Computed values

cubic potassium metaniobate by r2SCAN => energy at which optical absorption first reaches 10 per micrometre 2.823 eV, reflectance at 589 nm 20.13 %, n(589 nm) 2.627, optical extinction coefficient at a wavelength of 589 nm 0.000, n(193 nm) 1.434 [experiment: KNbO3 (Amm2): refractive index = 2.3]
BaSn2Te3 in P-3m1, P-3m1 order with 33% unlike pairs by PBEsol => volume 34.7 Å³/atom
AgZnSeH in R-3m by r2SCAN => volume 16.8 Å³/atom
NbMo2CrN4 in P3m1 by MACE-MPA-0 (machine-learned potential) => single-crystal elastic constant C44 160.3 GPa, ν_VRH 0.307, aggregate compressional wave velocity VP 8.465 km/s, transverse sound velocity vt of the polycrystalline aggregate 4.470 km/s, ΘD (elastic) 693.0 K
BaAl2ZrO6 in P21/c, at 2.5 GPa by r2SCAN => calculated bandgap energy 4.62 eV
Zr2TiSe3Te3 in P3m1 by r²SCAN+D3(BJ) => unit-cell edge length a 3.809 Å, c-axis length 19.33 Å, theoretical density 5.814 g/cm3, mean NN distance 2.738 Å, smallest first-neighbour distance of zirconium 2.668 Å, maximum distance from Zr to its first-shell neighbors 2.900 Å
L10 NiFe in P4/mmm by PBEsol (remark: not the ground state) => average DOS within approximately ±0.4 eV of the Fermi level 1.260 states/eV per atom, maximum site-projected spin moment 2.345 μB, magnetocrystalline anisotropy energy (positive for an easy axis) -0.013 meV/atom, MCA energy density (+ easy axis, − easy plane) -0.194 MJ/m³, orbital moment m_orb of the most strongly magnetic element 0.075 μB [experiment: Fe0.5Ni0.5 (alloy, Fm-3m): ordered moment = 2.6 μB (for Fe, neutron diffraction and magnetometry); NiFe (L1_0, P4/mmm): magnetic anisotropy constant = 1.3 MJ/m³ (uniaxial Ku, partially ordered, order parameter 0.4)]
B2SbAs in Cm, +3% uniaxial deformation along [100] by PBEsol => volume 16.0 Å³/atom
FeOI in P2/c by rVV10 => unit-cell edge length a 3.677 Å, cell length b 8.965 Å, c-axis length 5.216 Å, theoretical density 5.331 g/cm3, mean NN distance 2.224 Å, conventional unit cell angle β 133.9 deg
Nb2Mn2FeAl in Cmcm by PBEsol+DMFT => largest paramagnetic-state d-shell local moment at long times 1.010 μB, largest instantaneous d-electron local moment 2.228 μB, m*/m_band 2.248
Ca5MgTe5S in Cm, biaxial ε∥ = +1.5%, (100) plane by GW (G0W0@r²SCAN) => calculated minimum vertical band gap 3.501 eV
L12 Ni3Sn in Pm-3m by LDA => average DOS within approximately ±0.2 eV of the Fermi level 0.650 states/eV per atom, average electron speed at the Fermi level 1.596 10⁵ m/s